DFT results

rutile magnesium fluoride (P42/mnm), P atom occupying a F lattice site
functional: DFT-HSE06
minimum P–F interatomic distance in charge state +1: 1.74 Å
displacement of P from the lattice site in charge state +1: 0.85 Å
minimum P–Mg interatomic distance in charge state 0: 2.28 Å
displacement of P from the lattice site in charge state 0: 0.18 Å
minimum P–Mg interatomic distance in charge state -1: 2.26 Å
displacement of P from the lattice site in charge state -1: 0.32 Å

cubic calcium fluoride, P atom occupying a Ca lattice site
functional: DFT-HSE06
remark: this charge state isn't settled
minimum P–F interatomic distance in charge state +3: 1.59 Å
displacement of P from the lattice site in charge state +3: 0.59 Å
minimum P–F interatomic distance in charge state +1: 1.75 Å
displacement of P from the lattice site in charge state +1: 0.51 Å
minimum P–F interatomic distance in charge state 0: 1.70 Å
displacement of P from the lattice site in charge state 0: 0.34 Å